Calculated properties

When Li2BeF4 (FLiBe) in P-1 is calculated with r2SCAN+rVV10, the theoretical density is 2.33 g/cm3 and the cohesive energy per atom is 4.86 eV per atom.
When cubic mercuric fluoride is calculated with r2SCAN, the lowest optical phonon frequency is 192 cm⁻¹ and the width of the range with a negative dielectric constant within the 30–330 cm⁻¹ window is 138 cm⁻¹.
We ran r2SCAN, for the best-conducting or the mean polarisation on Bi2SnSr in P4/mmm and found that its lowest plasmon energy (best-conducting or mean polarization) is 12.44 eV.
We ran r2SCAN on BBeNb2P in P-6m2 and found that its energy relative to competing phases is 0 meV atom⁻¹, its cohesive energy per atom is 6.12 eV per atom and its Fermi-level density of states is 0.22 per eV per atom.
We ran r2SCAN+rVV10 on PbS3 in P-42_1m and found that its lowest optical phonon frequency is -65 cm⁻¹ and its ω_max(Γ) with LO–TO splitting is 455 cm⁻¹.
When NaCuO2 (sodium cuprate(III)) in C2/m is calculated with HSE06, the calculated band-gap energy is 2.58 eV.
When BaSn5 in P6/mmm is calculated with r2SCAN, the ΔH_f is -0.28 eV per atom.
We ran phonons alone in r2SCAN, at 300 K on Mo3P2S2 in R3m and found that its r2SCAN electron mean free path at 300 K is 8.9 nm.